First-principles data

* ZrWMo₂S₈ (Pmm2): PBEsol (remark: doubtful: it includes the strain energy of another functional's geometry) formation energy per atom -1.0 eV atom⁻¹
* Pt3Cu3Al2 (R-3m): PBE (remark: doubtful: it includes the strain energy of another functional's geometry) formation energy per atom -0.5 eV atom⁻¹
* Si₄C₃Ge (P4̄3m): PBE+D3(BJ) formation energy per atom 0.2 eV atom⁻¹
* Na4FeNi2O6 (C2/m): PBE+U formation energy per atom -1.4 eV atom⁻¹
* ScIn₂GaO₆ (R3): SevenNet-l3i5 (machine-learned potential) formation energy per atom -2.1 eV atom⁻¹
* Zn2TiSiO6 (P4/mmm): PBE formation energy per atom -1.8 eV atom⁻¹
* In₂PAs (R3m): PBE formation energy per atom -0.2 eV atom⁻¹
* WMoO6 (Cmm2), started as Cmm2 (form 1): PBEsol (remark: doubtful: it includes the strain energy of another functional's geometry) formation energy per atom -2.1 eV atom⁻¹
* TlGaSSe (P-6m2): PBE+D3(BJ) formation energy per atom -0.4 eV atom⁻¹
* CdZnCl4 (I-4): PET-MAD-S 1.6 (machine-learned potential) formation energy per atom -1.3 eV atom⁻¹
* Mg₄SnSiO₈ (F4̄3m): PBEsol formation energy per atom -2.4 eV atom⁻¹
* Zn₂SSe (Cm): PBEsol formation energy per atom -0.7 eV atom⁻¹
* ZrSi₃C₂Ge₂ (P3m1): LDA (remark: doubtful: it includes the strain energy of another functional's geometry) formation energy per atom 0.1 eV atom⁻¹
* SnWSe₅ (I4mm): PET-OMat-S (machine-learned potential) formation energy per atom 0.1 eV atom⁻¹
* LiSbS₂ (P3m1): r²SCAN+D3(BJ) (remark: doubtful: it includes the strain energy of another functional's geometry) formation energy per atom -0.7 eV atom⁻¹
* PtS₂ (platinum disulphide) (P3̄m1): optB88-vdW (remark: doubtful: it relaxed to a cell whose proportions differ from the given one's by over 8%) formation energy per atom -0.6 eV atom⁻¹; vs observed: formation enthalpy -26 kcal/mol (298 K)
* Pb2Hg3S5 (I-4m2): LDA formation energy per atom -0.3 eV atom⁻¹
* Co₂GeSi (P2₁): revPBE (remark: doubtful: it includes the strain energy of another functional's geometry) formation energy per atom -0.3 eV atom⁻¹
* Ag5CuSn2 (Pmm2): PET-OMat-S (machine-learned potential) formation energy per atom 0.0 eV atom⁻¹
* Hf2Se3Te (P-3m1): PBEsol (remark: doubtful: it includes the strain energy of another functional's geometry) formation energy per atom -1.2 eV atom⁻¹
* TiMo₃Se₈ (P6̄m2): rev-vdW-DF2 formation energy per atom -0.8 eV atom⁻¹
* TaNbCo₆ (P4/mmm): MACE-MPA-0 (machine-learned potential) formation energy per atom -0.2 eV atom⁻¹
* Pt₂CoIrSi₄ (Pm): PBE formation energy per atom -0.7 eV atom⁻¹
* Hg₃S₂Se (Cc): MACE-MPA-0 (machine-learned potential) formation energy per atom -0.2 eV atom⁻¹
* TmFeGe (Pmc2₁): PBE formation energy per atom -0.5 eV atom⁻¹
* PbSnMoO₆ (P312): PBE formation energy per atom -1.6 eV atom⁻¹
* CuGaSe₂ (CGSe) (P4/mmm): PBEsol (remark: doubtful: it includes the strain energy of another functional's geometry) formation energy per atom -0.3 eV atom⁻¹; vs observed: CuGaSe2 (I-42d): formation enthalpy -316.6 kJ/mol
* LaYNi₂O₆ (P4/mmm): LDA (remark: doubtful: it includes the strain energy of another functional's geometry) formation energy per atom -2.5 eV atom⁻¹
* Hf₂Ti₃CN₄ (C2/m): LDA formation energy per atom -1.9 eV atom⁻¹
* TaSbO5 (Cmcm): PBEsol formation energy per atom -2.1 eV atom⁻¹
* In₅Sn (R32): LDA formation energy per atom 0.0 eV atom⁻¹
* TaCoNiSi2 (I-4m2): SevenNet-0 (machine-learned potential) (remark: doubtful: it relaxed to a cell whose proportions differ from the given one's by over 8%) formation energy per atom -0.5 eV atom⁻¹